{"formula": "Cu₁₁NiGe₄ (010) surface", "sg": "P2₁/m", "xc": "DFT (r2SCAN)", "adsorption energy of whole H2 in r2SCAN [eV]": -0.21}
{"formula": "Ni₇YO₁₂ (110) surface", "sg": "Im3̄", "xc": "DFT (r2SCAN)", "adsorption energy of whole H2 in r2SCAN [eV]": -0.19}
{"formula": "AlIn₄Rh₅ (001) surface", "sg": "P2/m", "xc": "DFT (r2SCAN)", "adsorption energy of whole H2 in r2SCAN [eV]": -0.33}
{"formula": "D022 Ga₃Nb (112) surface", "xc": "DFT (r2SCAN)", "adsorption energy of whole H2 in r2SCAN [eV]": -0.78}
{"formula": "W₄Ba₅O₁₅ (0001) surface", "sg": "P3̄m1", "xc": "DFT (r2SCAN)", "adsorption energy of whole H2 in r2SCAN [eV]": -0.07}
{"formula": "Nb₆Ba₇O₂₁ (0001) surface", "sg": "R3̄m", "xc": "DFT (r2SCAN)", "adsorption energy of whole H2 in r2SCAN [eV]": -0.09}
{"formula": "Ga₃₇As₃₄ (101̄0) surface", "sg": "P3m1", "xc": "DFT (r2SCAN)", "adsorption energy of whole H2 in r2SCAN [eV]": -0.07}
{"formula": "Ba₂₁OSe₆S₈F₁₂ (21̄1̄4) surface", "sg": "P31m", "xc": "DFT (r2SCAN)", "adsorption energy of whole H2 in r2SCAN [eV]": -0.09}
{"formula": "Ba₂PI (101̄4) surface", "sg": "R3̄m", "xc": "DFT (r2SCAN)", "adsorption energy of whole H2 in r2SCAN [eV]": -0.08}
{"formula": "Ga₄CuCo₃ (101̄1) surface", "sg": "R3", "xc": "DFT (r2SCAN)", "adsorption energy of whole H2 in r2SCAN [eV]": -0.55}
{"formula": "Y₅Ge₃ (0001) surface", "sg": "P6₃/mcm", "xc": "DFT (r2SCAN)", "adsorption energy of whole H2 in r2SCAN [eV]": -0.14}
{"formula": "Nb₄TaS₄ (110) surface", "sg": "I4/m", "xc": "DFT (r2SCAN)", "adsorption energy of whole H2 in r2SCAN [eV]": -0.34}